{"compound": "TiB2", "space_group": "P6/mmm", "system": "AlB2-type phase, stretched in the [10-10] direction under uniaxial stress conditions", "method": "r2SCAN meta-GGA", "separation of the neighboring boron atoms pulled apart most under tensile loading to 12.5% strain [Å]": 2.033, "separation of the neighboring boron atoms pulled apart most under tensile loading to 15% strain [Å]": 2.139, "separation of the neighboring boron atoms pulled apart most under tensile loading to 16.2% strain [Å]": 2.195, "separation of the neighboring boron atoms pulled apart most under tensile loading to 17.5% strain [Å]": 2.257}